cubic O3Y2 (Ia-3), Al-N pair (Al_Y–N_O), charge +3, C1 symmetry, local vibrational mode: the 6th highest of 6 by r2SCAN meta-GGA (remark: may lie within the host's longitudinal optical band) => angle between ⟨111⟩ and the displacement of the defect N atom 5 deg
Ge, F-F pair (F_i–F_i), at the measured lattice, charge 0, C2h symmetry, local vibrational mode: the 3rd highest of 4, shared by the defect's F and F by r2SCAN meta-GGA (remark: the cell may be too small) => vibration angle from a ⟨111⟩ direction for one of the two defect F atoms 2 deg